Computed values

According to DFT (r2SCAN), Y2RhAu in P4/mmm has an average Bader volume of Y of 15.1 Å^3, an average Bader volume of Rh of 26.9 Å^3 and an average Bader volume of Au of 29.0 Å^3. At the DFT (r2SCAN) level, AuCoSc3 in No. 69 shows an average Bader volume of Sc of 12.5 Å^3, an average Bader volume of Co of 26.5 Å^3 and an average Bader volume of Au of 31.5 Å^3.